Simulation summary

Q: What does r2SCAN give for La<sub>2</sub>Po<sub>3</sub> (R-3m, rhombohedral)?
A: The net magnetic moment μ is 0.0 Bohr magnetons per atom.